Calculated properties

Q: What does transition-state theory with Eckart tunneling on PBE0-D3(BJ)//ωB97X-D3(BJ) give for the gas-phase insertion Ti(N(CH3)2)2Cl2 + SiF2 → Ti(N(CH3)2)2(SiClF2)Cl (remark: the same calculation in ωB97M-V missed its lab check on rates; a lower saddle may exist; overstated, as the saddle lies below the reactants; may be far slower at low pressure)?
A: The log10 of the rate constant in cm³ molecule⁻¹ s⁻¹ (100 °C, high-pressure limit) is -11.1, the log10 of the rate constant in cm³ molecule⁻¹ s⁻¹ (200 °C, high-pressure limit) is -12.0, the log10 of the rate constant in cm³ molecule⁻¹ s⁻¹ (300 °C, high-pressure limit) is -12.6 and the log10 of the rate constant in cm³ molecule⁻¹ s⁻¹ (400 °C, high-pressure limit) is -12.9.

Q: What does r2SCAN + transition-state theory with a kT/h prefactor give for an As dangling bond with one As, one Ga and one In back-bond near the Al₂O₃/As-terminated In₀.₅Ga₀.₅As(001) interface (1.3 Å into the In0.5Ga0.5As from interface 1, the upper As-terminated (001) face of In0.5Ga0.5As against Al2O3, total charge 0, reaction: As-H + NH3 → As-NH2 + H2) (remark: one path at one site in one model; may include a change elsewhere in the stack; not checked against measurements)?
A: The log10 of the zero-point-corrected forward rate per second (at 125 °C) is -12.7, the log10 of the zero-point-corrected forward rate per second (at 400 °C) is -2.0, the log10 of the zero-point-corrected reverse rate per second (at 125 °C) is -0.9 and the log10 of the zero-point-corrected reverse rate per second (at 400 °C) is 5.0.

Q: What does binary-encounter-Bethe (BEB) theory on G0W0 levels//ωB97X-D3(BJ) give for gaseous RhCl (name: rhodium monochloride) (remark: not checked against measurements)?
A: The total electron-impact ionization cross section at 70 eV is 10.6 Å², the total electron-impact ionization cross section at 100 eV is 10.2 Å², the total electron-impact ionization cross section at 200 eV is 8.14 Å², the total electron-impact ionization cross section at 500 eV is 4.82 Å² and the total electron-impact ionization cross section at 1000 eV is 2.93 Å².

Q: What does RPBE//rev-vdW-DF2 give for the reaction 1/2 [Cu(iPr-amd)]2(g) + 1/2 [Al(N(CH3)2)3]2(g) + 1/2 H2(g) → Cu(s) + Al(N(CH3)2)2(iPr-amd)(g) + HN(CH3)2(g) (iPr-amd: N,N'-diisopropylacetamidinate) (remark: this method missed its lab check, putting depositions too far uphill)?
A: The electronic reaction energy is -1.21 eV, the reaction free energy with each gas at 1 bar (200 °C) is -1.85 eV, the reaction free energy with each gas at 1 bar (300 °C) is -1.99 eV and the reaction free energy with each gas at 1 bar (400 °C) is -2.13 eV.

Q: What does PBEsol ΔSCF on r2SCAN+rVV10 geometries give for a surface Ti atom (bonded to 8 Si, and to Cl of the adsorbate; 0.1 Å above the adsorbate-free surface's top heavy atom; one of 3 alike) beside reacted InCl3 (split into In (on Si) and 3 × Cl (on Ti)) on clean C54-TiSi₂(001) (θ = 0.64 nm⁻²) (remark: its lab check passed, but had no case like this; the thin slab distorts; the surface is metastable, as it has a lower form; other products may be lower)?
A: The core-level Ti 2p3/2 binding-energy shift (relative to the substrate's own line) is 0.81 eV.

Q: What does r2SCAN+rVV10 with PBEsol's Born charges and ε∞ give for perovskite CaTiO₃ with 2 Er substituting for Ti and 1 O vacancy per 8 formula units (minimum-energy configuration among those sampled, fully optimized, P1 symmetry, a ≤ b ≤ c in pseudocubic notation, monodomain, clamped-cell response at 0 K) (remark: this method missed its lab check; the cell is polar, so this may be a frozen ferroelectric's response; r2SCAN+rVV10 overestimates undoped CaTiO3's permittivity)?
A: The mean static permittivity is 33.8, the static permittivity along a is 46.7, the static permittivity along b is 32.0 and the static permittivity along c is 22.7.

Q: What does r²SCAN give for substitutional La on the C site (La_C) in 4H-carborundum (4H phase, off-center La_C(h) in the +3 charge state)?
A: The distance from La to Si (the 2 nearest Si among the neighbors of La and of its starting site) is 2.48 Å, the stretching force constant between La and Si (the 2 nearest Si among the neighbors of La and of its starting site) is 13.8 eV/Å², the distance from La to C (the 2 nearest C among the neighbors of La and of its starting site) is 2.58 Å, the stretching force constant between La and C (the 2 nearest C among the neighbors of La and of its starting site) is 4.1 eV/Å², the distance from La to C (the 3rd to 4th nearest C among the neighbors of La and of its starting site) is 2.61 Å and the stretching force constant between La and C (the 3rd to 4th nearest C among the neighbors of La and of its starting site) is 3.7 eV/Å².

Task: estimate the r2SCAN+rVV10//rev-vdW-DF2 result for the reaction 7/2 Ti(N(CH3)2)2Cl2(g) + 1/2 Si2Cl6(g) → TiSi(s) + 5/2 TiCl4(g) + 7 CH3NCH2(g) + 7/2 H2(g) (remark: this method missed its lab check, putting depositions too far uphill).
Answer: electronic reaction energy 11.35 eV, reaction free energy with each gas at 1 bar (200 °C) 4.22 eV, reaction free energy with each gas at 1 bar (300 °C) 3.00 eV and reaction free energy with each gas at 1 bar (400 °C) 1.78 eV

Q: What does LC-ωPBE-D3(BJ)/SMD//B3LYP-D4 give for cleavage of the scandium-nitrogen (Sc-N) bond of the ScN model cluster ScF₂(H₂O)-NHSc(OH)₂(H₂O) by H₂O₂ in water, the O-O bond of H₂O₂ remaining whole (with 3 extra explicit water molecules and 1 M etchant, route where the new group first attaches to the metal) (remark: this method missed its lab check; includes the metal's uptake of water; the metal may hold too few waters; forms with a further bridge, which can be much lower, were left out)?
A: The Gibbs energy of the reactant complex relative to the separated reactants (25 °C) is -67.5 kJ/mol, the Gibbs energy of the first transition state relative to the separated reactants (Sc-O forms and H transfer, 25 °C) is -40.6 kJ/mol, the Gibbs energy of the intermediate relative to the separated reactants (with the bond whole and a new group other than water on the metal, 25 °C) is -79.5 kJ/mol, the Gibbs energy of the second transition state relative to the separated reactants (Sc-N breaks and H transfer, 25 °C) is -35.5 kJ/mol and the Gibbs energy of the product complex relative to the separated reactants (25 °C) is -143.5 kJ/mol.

Task: estimate the LDA result for a bilayer of SnSSe (Se-Sn-S from the bottom) on SnSe2 sliding from AbC AcB to AbC BaC stacking (sites lettered from the bottom, anions in capitals, strained to a common lattice) (remark: not checked against measurements).
Answer: lattice constant 3.732 Å, change in the electrostatic potential step (vacuum above minus below) -54.7 mV, switchable 2D polarization (half the magnitude of the change in the vertical dipole per area) 0.242 pC/m, sliding barrier (out of AbC AcB stacking) 33.77 meV per unit cell, sliding barrier per area (out of AbC AcB stacking) 2.799 meV/Å² and sliding barrier (out of AbC BaC stacking) 23.78 meV per unit cell

Task: estimate the optB86b-vdW on r2SCAN geometries result for vacancy-mediated Re diffusion in molybdenum hemicarbide (Mo₂C) (No. 60) (on the Mo site, paired with a V_Mo, axes a < c < b) (remark: the same calculation in r2SCAN missed its lab check).
Answer: activation energy of diffusion at a fixed vacancy concentration 2.55 eV

Task: estimate the r2SCAN-D4/SMD//B3LYP-D4 result for wet-chemical Ge-Si bond oxidation in SiGe (Ge(SiH₃)(OH)₂-SiH₃ cluster) by aqueous H₂O₂ containing NH₃ (alternative pathway (not the lowest found), stepwise oxidation, +3 explicit H2O, 1 M etchant preassociated) (remark: this method missed its lab check; ωB97M-V's barriers for Ge and SiGe are far above those from measured etch rates).
Answer: Gibbs energy barrier at 25 °C (largest rise from the reactants or any minimum reached first) 32.5 kJ/mol